Simulation summary

compound & symmetry & system & method & remark & result \\
\hline
free-standing (001) slab of polar orthorhombic (Pca21) HfO2 with 6 cation layers & - & polar axis c, 1×2 cell, with 2 × (OH⁻ added on the positive face and H⁺ added on the negative face), doped with 1 N for O and 1 F for O per 52 Å² cell, dopants in the outermost cation layer at the polarization's negative face & r²SCAN+rVV10 & not checked against measurements & mean change on doping in the bond vectors of cation layer 1 (counted from the polarization's positive face) 0.00 Å; mean change on doping in the bond vectors of cation layer 2 (counted from the polarization's positive face) 0.00 Å; mean change on doping in the bond vectors of cation layer 3 (counted from the polarization's positive face) 0.01 Å; mean change on doping in the bond vectors of cation layer 4 (counted from the polarization's positive face) 0.02 Å; mean change on doping in the bond vectors of cation layer 5 (counted from the polarization's positive face) 0.07 Å; mean change on doping in the bond vectors of cation layer 6 (counted from the polarization's positive face) 0.22 Å \\
substitutional Pt on the W site in amorphous WSi2 & - & averaged over the different sites & RPBE on r²SCAN geometries & not checked against measurements; a learned potential made the glass & substitution energy (against bulk Pt and bulk W) -0.38 eV \\
β-Si3N4(0001) with 6.0 NH2 and 6.0 NH per nm² & - & band of the antisymmetric Si-N stretch of NH2 bonded to two Si (mixed with the bend of NH bonded to two Si; 2 modes per cell) at the reacting site after the step N-MoF5* + N2H4 → N-MoF4(NHNH2)* + HF (earlier: MoF6 binds at N-H and loses F as HF; one surface proton had also moved), 1.5 nm² cell & rev-vdW-DF2 & not checked against measurements; the product may have lower forms; less sure, as it couples to atoms that were held & infrared intensity (per cell, field normal to the surface) 4.6 km/mol \\
amorphous In-Ga mixed oxide with a molar In-to-Ga ratio of 1:1 & - & nearest metal to an H on metal at an O vacancy holding two H (charge +2) & HSE06 ΔSCF on r²SCAN geometries & not checked against measurements; a learned potential made the glass; without the cell's charged background, about 0.2 eV higher per unit of positive charge; some sites aren't minima in HSE06 & core-level Ga 2p binding-energy shift (relative to its element's mean in the defect-free film, mean over 7 sites where that is Ga) 0.34 eV; core-level Ga 2p binding-energy shift (relative to its element's mean in the defect-free film, lowest of 7 sites where that is Ga) 0.12 eV; core-level Ga 2p binding-energy shift (relative to its element's mean in the defect-free film, highest of 7 sites where that is Ga) 0.84 eV \\
amorphous InGaZnO4 with 6.9 OH/nm² & - & band of the Al-O stretch of O bonded to Al, C and Ga (mixed with the skeletal bend at O bonded to Al, C and Ga; one mode per cell) at the reacting site after the step O-AlMe(OiPr)* + H2O → O-Al(OH)(OiPr)* + CH4 (earlier: AlMe2(OiPr) monomer binds at O-H and loses Me as CH4), cell covering 1.2 square nanometres & r²SCAN+rVV10 & such values missed their lab check in r2SCAN+rVV10; one small patch, and a learned potential made the glass; the product may have lower forms & harmonic wavenumber 665 cm-1; harmonic wavenumber with D in place of H 616 cm-1 \\
SiO2 on Si(001) (model 3) & - & O vacancy (charge 0; 5.6 Å into the amorphous SiO2 from the interface; nearest its centre are Si at 1.3 Å, Si at 1.3 Å and O at 2.3 Å) in a stack & PBEsol on HSE06 geometries & atoms' shifts narrowly missed their lab check; one small model of the interface & initial-state Si 2p binding-energy shift caused by the defect (one atom 4.1 Å from the defect's centre) 0.07 eV \\
gaseous HfCp(NH2) & - & name: amido(cyclopentadienyl)hafnium & binary-encounter-Bethe (BEB) theory on G0W0 levels//ωB97X-D3(BJ) & not checked against measurements; spin-contaminated & total electron-impact ionization cross section at 50 eV 21.0 Å²; total electron-impact ionization cross section at 70 eV 21.4 Å²; total electron-impact ionization cross section at 100 eV 20.4 Å²; total electron-impact ionization cross section at 200 eV 15.7 Å²; total electron-impact ionization cross section at 500 eV 9.06 Å²; total electron-impact ionization cross section at 1000 eV 5.46 Å² \\
an Al vacancy near the interface of Al2O3 on Al0.25Ga0.75N(0001) & - & 0.8 Å into the Al0.25Ga0.75N from interface 1, the Ga face, (0001), of Al0.25Ga0.75N against Al2O3, at a site bonded to 3 N + 1 O, Fermi level at the VBM of Al0.25Ga0.75N, against fcc Al & HISS & one site in one model; a broken-symmetry spin state; a hybrid's energy for a metal is a doubtful reference; not checked against measurements & formation energy (charge 0) 9.55 eV \\
WSi2 & I4/mmm & Ga migration by the vacancy mechanism, on Si's site, paired with a vacancy of Si & PBEsol on r²SCAN geometries & not checked against measurements; may not be converged with the cell's size & solute-vacancy binding energy (positive if they attract) -0.14 eV \\
pristine Cu(100) & - & ordered monolayer of the carboxylic acid C12H22O2 (R-COOH → RCOO* + ½ H2, R = undec-10-enyl), molecular coverage 5.26 nm⁻², 2 per periodic cell & rev-vdW-DF2 & this kind of calculation missed its lab check; such tilts were far too large & mean tilt of the tails from the surface normal 32 degrees \\
hydroxylated β-Ga2O3(010) (5.8 terminal OH/nm², 5.8 bridging OH/nm²) & - & Hf atom (in C11H25HfN3; bonded to 3 N and 5 C, and to O of the surface) of reacted HfCp(NMe2)3 (turned into C11H25HfN3 (with H2 from the slab, on O)), adsorption density 0.73 nm⁻² & PBEsol ΔSCF on r²SCAN+rVV10 geometries & its lab check passed, but had no case like this; its calibration, in a metal, may not carry over; other products may be lower; less sure for a transition metal in a compound & core-level Hf 4f7/2 binding energy (from the vacuum level of the adsorbate-free surface, calibrated to one measured line) 20.81 eV \\
SiH3-SiH3 as a silicon cluster model, Si-Si bond oxidized by H2O2(aq) & - & with 6 extra water molecules treated explicitly, 1 mol L⁻¹ etchant, oxidation via a multistep mechanism & ωB97M-V/C-PCM//B3LYP-D4 & this method missed its lab check & Gibbs energy barrier at 25 °C (largest rise from the reactants or any minimum reached first) 137.8 kJ/mol; log10 of the Eyring rate per bond in s⁻¹ (25 °C, 1 mol/L of etchant) -11.3 \\
amorphous Ru72W18C10 (a-Ru72W18C10) & - & formed by rapid cooling of the melt & r²SCAN on PBEsol geometries & one sample is partly crystalline; a learned potential made the glass & rough share of the projected density of states at the Fermi level (on Ru) 86 %; rough share of the projected density of states at the Fermi level (on W) 13 %; rough share of the projected density of states at the Fermi level (on C) 1 % \\
C & Fd-3m & Ag on C's site, charge -1, spin 1, about C3v symmetry & PBEsol on HSE06 geometries & - & net spin on all the Ag atoms 0.40 electrons; net spin on all the C atoms 1.60 electrons \\
Si0.5Ge0.5(100), with OH on each dimer's Si and H on its Ge, on alternate sides of the row & - & reaction O-H* + SiH3(NiPr2) → O-SiH3* + HNiPr2 (first ligand exchange), 1.22 nm² cell & ωB97M-V//r²SCAN+rVV10 & not checked against measurements; one random arrangement of the alloy & adsorption energy before reaction (negative if bound) -0.75 eV; reaction energy (from the separated reactants to the separated products) -0.86 eV; reaction energy (from the separated reactants to the adsorbed products, before desorption) -1.27 eV; desorption energy of the gaseous product 0.41 eV \\
the aqueous cleavage of the Cd-S bond of Cd(OH)(H2O)2-SH (a cluster model of CdS) by HBr & - & 3 further explicit waters, etchant at 1 mol/L, its parts already together, a path on which the metal first binds the new group & ωB97M-V/SMD//B3LYP-D4 & this method missed its lab check; the metal has fewer neighbors than in many solids, so may react far more easily than its film; the metal may hold too few waters; ωB97M-V's barriers on metals are below measured ones & Gibbs energy barrier at 25 °C (largest rise from the reactants or any minimum reached first) 54.3 kJ/mol; log10 of the Eyring rate per bond in s⁻¹ (25 °C, 1 mol/L of preassociated etchant) 3.3 \\
zircon (ZrSiO4) & - & K(Si) defect & r²SCAN with HSE06 band edges & the host's gap may be too narrow; the carriers probably lie mostly on the host's atoms & transition level above valence band (+2/+1) 1.63 eV; transition level below conduction band (+2/+1) 4.82 eV; transition level above valence band (+1/0) 2.21 eV; transition level below conduction band (+1/0) 4.23 eV; transition level above valence band (0/-1) 2.48 eV; transition level below conduction band (0/-1) 3.97 eV \\
polar orthorhombic (Pca21) Hf0.5Zr0.5O2 with La on 6.25% of the cation sites and H on 3.12% of the anion sites & - & stress-free, one quasi-random Hf15Zr15La2O62H2 cell, uniform polarization reversal with oxygen crossing the cation planes, through Pbcm & r2SCAN & not checked against measurements & switching barrier 150.5 meV per formula unit; energy of the reversed state relative to the start, with the dopants left in place 1.2 meV per formula unit; spontaneous polarization (half the charge switched along c) 66.9 μC/cm² \\
pristine Pt(111) & - & ordered monolayer of the phosphonic acid C11H25O3P (R-PO(OH)2 → RPO3H* + ½ H2, R = undecyl) & r²SCAN+rVV10 on rev-vdW-DF2 geometries & not checked against measurements; a small difference, which magnifies errors; at one density or more, includes a rearrangement of the surface & reaction energy per added molecule (on going from 4.28 to 5.00 per nm², negative if favourable) -2.4 eV \\
hexagonal La2O3 & P-3m1 & Ge(La) defect, charge -2, spin 1/2, about C1 symmetry, nucleus: Ge with 2 O at 1.94 to 1.98 Å and 1 La at 3.25 Å, part of the defect and with the most spin & PBEsol on HSE06 geometries & this charge is never the stable one; the sign means little, as η is near 1 & quadrupole coupling eQVzz/h of ⁷³Ge 35.7 MHz \\
gas-phase dissociation SeMe(OtBu) → SeMe + OtBu & - & - & PBE0-D3(BJ)//ωB97X-D3(BJ) & not checked against measurements & bond dissociation energy at 0 K 2.19 eV \\
cubic BN & F-43m & Ni(B) defect, total magnetic moment 3 μB for q = 0 and 2 μB for q = -1 & HSE06 & - & transition level above valence band (0/-1) 2.71 eV; transition level below conduction band (0/-1) 3.08 eV \\
wurtzite AlN & - & Pd(Al) defect, net charge +2, electron spin 1/2, roughly Cs local symmetry & r²SCAN on HSE06 geometries & - & net spin on all the Al atoms 0.04 electrons; net spin on all the N atoms 0.61 electrons; net spin on all the Pd atoms 0.35 electrons \\
β-ZrF4(100) & - & ligand transfer F* + In(CH3)3 → CH3* + InF(CH3)2, which hands CH3 to a top Zr atom (originally bonded to 6 F), 1.54 nm² cell & rev-vdW-DF2//r²SCAN+rVV10 & not checked against measurements & adsorption energy before reaction (negative if bound) -0.86 eV; reaction energy (from the separated reactants to the separated products) 1.06 eV; reaction energy (from the separated reactants to the adsorbed products, before desorption) -0.65 eV; desorption energy of the gaseous product 1.71 eV \\